Ir2ZrCa in P4/mmm, tetragonal (-4.5% (001) biaxial strain, out-of-plane dimension fixed) was studied in SOGGA (remark: doubtful), where its mean Fermi velocity equals 7.301 10⁵ m/s. Pt3Ir in P4/mmm, tetragonal was studied in HSE06, where its mean Fermi velocity equals 5.818 10⁵ m/s. Within MS-B86bl, L12 PtPd3 in Pm-3m (-3% biaxial strain in the (001) plane, other dimensions held) (remark: doubtful) is found to have a mean Fermi velocity of 2.816 10⁵ m/s. RhRuHf2 in Fm-3m, cubic was studied in LDA (remark: doubtful), where its mean Fermi velocity equals 4.356 10⁵ m/s. AgPdY2 in P4/mmm, tetragonal (+2% (110) biaxial strain, out-of-plane dimension fixed) was studied in LDA (remark: doubtful), where its mean Fermi velocity equals 4.593 10⁵ m/s and its energy relative to the unstrained cell equals 10.14 meV/atom. PtZnAg2 in P-6m2 (on the lattice of PtAuAg2) was studied in GGA-PBEsol (remark: doubtful), where its mean Fermi velocity equals 8.435 10⁵ m/s. RuLa2Ca in P4/mmm, tetragonal was studied in optB88-vdW (remark: doubtful), where its mean Fermi velocity equals 2.257 10⁵ m/s. Within optB86b-vdW, Nb2ScSi in P4/mmm, tetragonal (remark: doubtful) is found to have a mean Fermi velocity of 2.971 10⁵ m/s. Co2NbMg in P4/mmm, tetragonal (constrained to the MgNbPt2 lattice) was studied in HSEsol (remark: doubtful), where its mean Fermi velocity equals 5.634 10⁵ m/s. Zr2C in P-3m1 was studied in LDA (remark: doubtful), where its mean Fermi velocity equals 2.812 10⁵ m/s. AgAu in Pmmn, orthorhombic was studied in HSE06 (remark: doubtful), where its mean Fermi velocity equals 13.62 10⁵ m/s. ordered Ba0.75Sr0.25 in P4/mmm, tetragonal was studied in GGA-PBEsol, where its mean Fermi velocity equals 2.992 10⁵ m/s, its Drude plasma energy (mean over directions) equals 2.502 eV, its Drude plasma energy (in the basal plane) equals 2.564 eV, its Drude plasma energy (along c) equals 2.373 eV, its resistivity times mean free path, ρλ (mean over directions) equals 28.53 10⁻¹⁶ Ω m² and its resistivity times mean free path, ρλ (in the basal plane) equals 27.15 10⁻¹⁶ Ω m². YLa2Ag in I-4m2, tetragonal was studied in r²SCAN, where its mean Fermi velocity equals 2.644 10⁵ m/s, its Drude plasma energy (mean over directions) equals 3.291 eV, its Drude plasma energy (in the basal plane) equals 3.387 eV, its Drude plasma energy (along c) equals 3.088 eV, its resistivity times mean free path, ρλ (mean over directions) equals 15.06 10⁻¹⁶ Ω m² and its resistivity times mean free path, ρλ (in the basal plane) equals 14.26 10⁻¹⁶ Ω m². Pd2VNb in P4/mmm, tetragonal was studied in r2SCAN+SOC (remark: doubtful), where its mean Fermi velocity equals 4.076 10⁵ m/s. Within TASK, CeAu2Cd in Fm-3m (remark: doubtful) is found to have a mean Fermi velocity of 3.591 10⁵ m/s. La2CaAl in P4mm was studied in GGA-PBEsol, where its mean Fermi velocity equals 2.726 10⁵ m/s, its shear modulus (Hill average) equals 17.33 GPa, its Young's modulus (Hill average) equals 43.39 GPa, its elastic constant C11 equals 55.33 GPa, its elastic constant C12 equals 11.01 GPa and its elastic constant C13 equals 25.13 GPa. Within rVV10, LaBr2 (lanthanum dibromide) in R3m, rhombohedral (+2.4% isotropic strain within the (0001) plane) is found to have a mean Fermi velocity of 0.968 10⁵ m/s, an energy relative to the unstrained cell of 6.531 meV/atom and a mean in-plane stress, positive in tension of 1.192 GPa. Within LDA, 1T-silicon ditelluride (+2% [11-20] uniaxial strain, lateral dimensions fixed) is found to have a mean Fermi velocity of 4.887 10⁵ m/s. ZrAu2In in Pmmm was studied in LDA (VWN) (remark: doubtful), where its mean Fermi velocity equals 5.821 10⁵ m/s. Within r²SCAN, SnCGe2 in P-4m2, tetragonal is found to have a mean Fermi velocity of 6.229 10⁵ m/s. Zn3Ta in P4/mmm, tetragonal was studied in vdW-DF3-opt2 (remark: doubtful), where its mean Fermi velocity equals 6.258 10⁵ m/s. AlSnInSc in Pmmm, orthorhombic was studied in HSE06 (remark: doubtful), where its mean Fermi velocity equals 5.977 10⁵ m/s. AuZn in P-6m2 was studied in r2SCAN+rVV10 (remark: doubtful), where its mean Fermi velocity equals 10.39 10⁵ m/s. ScAg2Ge in P4/mmm, tetragonal was studied in r²SCAN (remark: doubtful), where its mean Fermi velocity equals 5.389 10⁵ m/s. Within MS2, SnGa in P-6m2, hexagonal (remark: doubtful) is found to have a mean Fermi velocity of 13.36 10⁵ m/s. GaPdSr in P-6m2, hexagonal was studied in r2SCAN+SOC (remark: doubtful), where its mean Fermi velocity equals 5.463 10⁵ m/s. CuV in P2_1/m, monoclinic was studied in optPBE-vdW (remark: doubtful), where its mean Fermi velocity equals 2.760 10⁵ m/s. Within r²SCAN, AgBaC2 in P4/mmm, tetragonal (remark: doubtful) is found to have a mean Fermi velocity of 2.314 10⁵ m/s. RhMoTaTi in F-43m, cubic was studied in LDA, where its mean Fermi velocity equals 3.617 10⁵ m/s. ZrIr2Li in P4/mmm (on the lattice of ZrIr2Zn) was studied in LAK (remark: doubtful), where its mean Fermi velocity equals 4.332 10⁵ m/s. Within r²SCAN, In2AgZn in P4mm (remark: doubtful) is found to have a mean Fermi velocity of 11.19 10⁵ m/s. Within WC, AlAu2Ce in Fm-3m, cubic (constrained to the CeAu2In lattice) (remark: doubtful) is found to have a mean Fermi velocity of 2.406 10⁵ m/s.